{"formula": "otherwise H-terminated Si(110)", "case": "band of the Si-H stretch of SiH3 bonded to Si (3 modes per cell) at the reacting site after the step SiH4(g) → SiH3* + H* (at two bonded surface atoms (bare Si and bare Si)), 1.3 nm² cell", "xc": "rev-vdW-DF2", "remark": "not checked against measurements; the product may have lower forms", "IR intensity per cell from the dynamic dipole normal to the surface [km/mol]": 28}
{"formula": "amorphous SiO2 with 4.1 OH per nm²", "case": "band of the Si-O stretch of OH bonded to Si (mixed with the motion of the slab's own bonds; the lower in wavenumber of 2 such; one mode per cell) at the reacting site after the step O-H* + SiMe2(NMe2)2 → O-SiMe(NMe2)2* + CH4, 1.5 nm² cell", "xc": "rev-vdW-DF2", "remark": "not checked against measurements; one small patch, and a learned potential made the glass; the product may have lower forms", "IR intensity per cell from the dynamic dipole normal to the surface [km/mol]": 4.7}
{"formula": "hydroxylated (1̄11)-oriented monoclinic ZrO₂ surface with 4.5 × 10¹⁴ bridging OH/cm²", "case": "band of the rock of CH3 bonded to Si (mixed with the antisymmetric Si-C stretch of CH3 bonded to Si; the 3rd highest in wavenumber of 3 such; 2 modes per cell) at the reacting site after the step O-H* + SiMe3(NMe2) → O-SiMe3* + HNMe2, 1.3 nm² cell", "xc": "PBEsol", "remark": "not checked against measurements; the product may have lower forms; rough, from few k-points", "in-plane IR intensity per cell (x + y) [km/mol]": 3.4}
{"formula": "(0001) surface of β-Si₃N₄ bearing 6.0 NH₂ and 6.0 NH per square nanometer", "case": "band of the antisymmetric C-H stretch of CH3 bonded to C (4 modes per cell) at the reacting site after the step N-H* + Hf(MeCp)2Me(OMe) → N-Hf(MeCp)2(OMe)* + CH4, 1.5 nm² cell", "xc": "PBEsol", "remark": "not checked against measurements; the product may have lower forms; rough, from few k-points", "in-plane IR intensity per cell (x + y) [km/mol]": 35}
{"formula": "Ru(0001), with a full layer of H in fcc hollows", "case": "band of the in-plane vibration of H bonded to three Ru (the lower in wavenumber of 2 such; 26 modes per cell), 1.0 nm² cell", "xc": "r²SCAN+rVV10", "remark": "not checked against measurements", "IR intensity per cell from the dynamic dipole normal to the surface [km/mol]": 0.6}
{"formula": "Ge(100)-(2×1), with one H on each dimer atom", "case": "band of the antisymmetric N-C stretch of CH3 bonded to N (mixed with the skeletal bend at Hf bonded to Ge and three N; rock of CH3 bonded to N; 3 modes per cell) at the reacting site after the step Ge-H* + Hf(NMe2)4 → Ge-Hf(NMe2)3* + HNMe2, 1.3 nm² cell", "xc": "rev-vdW-DF2", "remark": "not checked against measurements; the product may have lower forms", "IR intensity per cell from the dynamic dipole normal to the surface [km/mol]": 17}
{"formula": "clean Si0.5Ge0.5(001)-2×1", "case": "band of the antisymmetric Ge-H stretch of GeH3 bonded to Si (one mode per cell) at the reacting site after the step GeH4(g) → GeH3* + H* (at the two atoms of one dimer (bare Si and bare Si)), 2.5 nm² cell", "xc": "r²SCAN+rVV10", "remark": "not checked against measurements; this method's intensities are noisy on Si and Ge, and weak ones by twofold or more; the product may have lower forms", "IR intensity per cell from the dynamic dipole normal to the surface [km/mol]": 0.5}
{"formula": "fluorinated monoclinic HfO2(-111), with 18.3 F per nm²", "case": "band of the Hf-F stretch of F bonded to Hf (6 modes per cell), 1.3 nm² cell", "xc": "PBEsol", "remark": "not checked against measurements", "IR intensity per cell from the dynamic dipole normal to the surface [km/mol]": 200}